We ran PBEsol on an orthorhombic CoGeSm(100) slab in Pnma, No. 62 (3.6 Å thin film) (remark: doubtful) and found that its work function φ is 3.1 eV. We ran PBEsol on the (100) face of tetragonal iridium monoboride (IrB) in P4/nmm, No. 129 (8.5 Å thin film) and found that its work function φ is 5.2 eV. We ran PBEsol on a monoclinic AlLa2Si(100) slab in P21/m, No. 11 (17.5 Å thin film) and found that its work function φ is 3.6 eV. We ran r2SCAN on a tetragonal CaGe2Pt4(001) slab in P42/mnm, No. 136 (7.9 Å thin film) and found that its work function φ is 4.5 eV. We ran HSE06 on an orthorhombic Ge4Ir2LaSr(010) slab in Amm2, No. 38 (11.0 Å thin film) and found that its work function φ is 3.8 eV. When a tetragonal HfP3Y2(110) slab in I4/mmm, No. 139 (13.6 Å thin film) is calculated with rev-vdW-DF2, the work function φ is 3.7 eV. When a tetragonal AlW(101) slab in P4/nmm, No. 129 (11.3 Å thin film) is calculated with r2SCAN, the work function φ is 3.9 eV. We ran r2SCAN on the (100) surface of Ni3Al2 in Fdd2 (8.4 Å film) and found that its work function φ is 4.8 eV. We ran r2SCAN on the (101) surface of PtGaSi in P4/nmm (10.1 Å film) and found that its work function φ is 4.9 eV. When the (100) surface of Nb2Co2In in P4/mbm (14.0 Å film) is calculated with LDA, the work function φ is 4.4 eV. When a thin (010)-oriented layer of Hf4O (approximately 14 Å thick, with Sn on the outermost Hf sites) is calculated with PBEsol, the work function φ is 4.4 eV. We ran r2SCAN on a rhombohedral CoNi4(10-11) slab in R-3m, No. 166 (4.2 Å thin film) and found that its work function φ is 4.6 eV. We ran PBEsol on a monoclinic Si4Ti3Zr2(010) slab in P21/c, No. 14 (6.8 Å thin film) and found that its work function φ is 3.3 eV. When the (110) surface of V5Cr4Ni in P4/mmm (4.1 Å film) is calculated with HSEsol, the work function φ is 4.7 eV. We ran r2SCAN on a tetragonal PdTa5(110) slab in P4/mmm, No. 123 (9.3 Å thin film) and found that its work function φ is 4.6 eV. When a tetragonal AlBaFGe(101) slab in P4/nmm, No. 129 (15.5 Å thin film) is calculated with BEEF-vdW, the work function φ is 2.5 eV.